PBE gives SrPbPI in Pmm2 (on the lattice of BaPbPI) an average nearest-neighbor distance of 2.938 Å and an average distance from the Sr site to its 4 nearest neighbors of 3.119 Å. MACE-MPA-0 (machine-learned potential) predicts that As3B2In4Sb3 in C2 has a cell volume per atom of 26.0 Å^3/atom.